Calculated properties

When Ga on Al's site next to interstitial N in wurtzite AlN (P63mc) (charge +1, Cs symmetry, local vibrational mode: the only one, mainly a stretch of N-N) is calculated with r2SCAN, the fraction of the mode's kinetic energy localized on the defect's N atom is 0.51, the fraction of the mode's kinetic energy on one N atom 1.27 Å from the defect N atom is 0.49 and the polar angle θ of the displacement relative to c (defect N) is 50 °. We ran r2SCAN on the C–Si complex (C(Ge)–Si(Ge)) in diamond-cubic germanium (Fd-3m, cubic) (at the measured lattice, charge 0, C3v symmetry, local vibrational mode: the 4th highest of 4) and found that its fraction of the mode's kinetic energy localized on the defect's Si atom is 0.60, its fraction of the mode's kinetic energy localized on the defect's C atom is 0.09, its fraction of the mode's kinetic energy on a Ge atom 2.47 Å from the defect's Si atom (largest fraction among 3 such atoms) is 0.05, its fraction of the mode's kinetic energy on a Ge atom 2.47 Å from the defect's Si atom (2nd largest fraction among 3 such atoms) is 0.05, its mode KE fraction on one Ge at 2.47 Å from defect Si (3rd highest of 3 values) is 0.05 and its kinetic energy fraction of the mode localized on the larger contributor of the 2 Ge neighbors at 2.13 Å from the defect C is 0.03. When the Sn–F complex (Sn(Ge)–F(i)) in zincblende Si0.5Ge0.5 (an ordered alloy, charge -1, C3v symmetry, local vibrational mode: the 2nd highest of 3, in a phonon gap) is calculated with r2SCAN (remark: may depend on the cell's size and k-points), the fraction of the mode's kinetic energy localized on the defect's F atom is 0.41, the fraction of the mode's kinetic energy on a Si atom 1.80 Å from the defect's F atom is 0.39, the fractional contribution to the mode kinetic energy from a Sn atom in the neighbourhood of the defect is 0.08 and the vibration angle of the defect's F atom from a ⟨111⟩ direction is 3 °. When the Ca–F complex (Ca(Ga)–F(i)) in wurtzite gallium mononitride (P6_3mc, hexagonal) (charge -2, Cs symmetry, local vibrational mode: the highest of 8 found about its light atoms, mostly of atoms other than the defect's F) is calculated with r2SCAN (remark: further local modes may be missing), the mode kinetic energy fraction on N at 2.40 Å from the defect's F is 0.56, the KE(N)/KE(mode) for N at 2.33 Å from defect F (higher ratio of 2 such atoms) is 0.15, the fraction of the mode's kinetic energy on an N atom 2.33 Å from the defect's F (smaller fraction of 2 such atoms) is 0.15 and the fraction of the mode's kinetic energy localized on the defect's F atom is 0.03. When the N–Ta complex (N(S)–Ta(W)) in 2H-tungsten(IV) sulfide (2H polytype, at the measured lattice, charge -1, Cs symmetry, local vibrational mode: the 4th highest of 4, mostly of atoms other than the defect's N, in a phonon gap) is calculated with r2SCAN, the fraction of the mode's kinetic energy on a Ta atom 2.03 Å from the defect's N atom is 0.26, the fraction of the mode's kinetic energy on a W atom 2.00 Å from the defect's N atom is 0.25 and the fraction of the mode's kinetic energy on a W atom 2.01 Å from the defect's N atom is 0.23. We ran r2SCAN on the Ge–C complex (Ge(C)–C(i)) in diamond (carbon) (charge +1, C1 but nearly Cs symmetry, local vibrational mode: the 3rd highest of 3 found about its light atoms, mostly of atoms other than the defect's C) and found that its squared amplitude of the mode's normalized mass-weighted eigenvector on one C atom 1.30 Å from the defect's C is 0.46, its normalised kinetic energy distribution (KED) weight of the C atom contributing more to the mode out of 2 nearby is 0.28 and its mode kinetic energy fraction on the smaller contributor of 2 nearby C atoms is 0.19. We ran r2SCAN on the Ag–Si complex (Ag(Zn)–Si(Zn)) in wurtzite zinc monoxide (P6_3mc, hexagonal) (charge +2, C1 symmetry, local vibrational mode: the highest of 4, mainly a stretch of O-Si) and found that its mode kinetic energy fraction on O at 1.63 Å from the defect's Si is 0.55, its fraction of the mode's kinetic energy localized on the defect's Si atom is 0.42 and its polar angle θ of the displacement relative to c (defect Si) is 69 °. We ran r2SCAN on the P–H complex (P(Si)–H(i)) in zircon (ZrSiO4) (charge 0, Cs symmetry, local vibrational mode: the 5th highest of 5, in a phonon gap) and found that its mode kinetic energy fraction on O at 1.63 Å from the defect's P is 0.40, its mode kinetic energy fraction on O at 1.67 Å from the defect's P is 0.26, its fraction of the mode's kinetic energy localized on the defect's P atom is 0.15, its KE(O)/KE(mode) for O at 1.61 Å from defect P (higher ratio of 2 such atoms) is 0.04 and its fraction of the mode's kinetic energy on an O atom 1.61 Å from the defect's P (smaller fraction of 2 such atoms) is 0.04. When the P–Sn complex (P(In)–Sn(In)) in ZB indium monophosphide (charge +1, Cs symmetry, local vibrational mode: the 10th highest of 11, in a phonon gap) is calculated with r2SCAN, the fraction of the mode's kinetic energy localized on the defect's P atom is 0.23, the mode kinetic energy fraction on the largest contributor of the 3 P neighbors 2.26 Å from the defect's P is 0.20, the fractional contribution to the mode kinetic energy from an In atom in the neighbourhood of the defect is 0.07, the E_kin(atom)/E_kin(mode) for P at 2.26 Å from the defect P (rank 2 of 3 such atoms, largest share first) is 0.06, the mode kinetic energy fraction on the 3rd largest contributor of the 3 P neighbours 2.26 Å from the defect's P is 0.06 and the vibration angle of the defect's P atom from a ⟨111⟩ direction is 18 °. When Zr on Hf's site next to interstitial H in HfO2 (Pca21) (charge +1, C1 symmetry, local vibrational mode: the highest of 3, mainly a stretch of O-H) is calculated with r2SCAN, the fraction of the mode's kinetic energy localized on the defect's H atom is 0.94 and the mode kinetic energy fraction on O at 0.97 Å from the defect's H is 0.06. When Al on Zr's site next to C on O's site in monoclinic ZrO2 (P21/c) (charge +2, at a 3-fold site of O, C1 symmetry, local vibrational mode: the highest of 2, mainly a stretch of O-C) is calculated with r2SCAN, the fraction of the mode's kinetic energy localized on the defect's C atom is 0.62, the mode kinetic energy fraction on O at 1.34 Å from the defect's C is 0.33 and the mode kinetic energy fraction on O at 1.39 Å from the defect's C is 0.03. We ran r2SCAN on C on Al's site next to Mg on Al's site in α-Al2O3 (R-3c) (charge -1, C1 symmetry, local vibrational mode: the 2nd highest of 2) and found that its fraction of the mode's kinetic energy localized on the defect's C atom is 0.68, its mode kinetic energy fraction on O at 1.41 Å from the defect's C is 0.08, its mode kinetic energy fraction on O at 1.42 Å from the defect's C is 0.08, its mode kinetic energy fraction on O at 1.37 Å from the defect's C is 0.03 and its polar angle θ of the displacement relative to c (defect C) is 89 °.